DFT results

rhombohedral InTaCl3 (space group R-3) was studied in r²SCAN with spin-orbit coupling, where its r2SCAN Rashba fraction of the CBM spin texture equals 0.00 % and its r2SCAN VBM valley splitting equals 0.000 meV.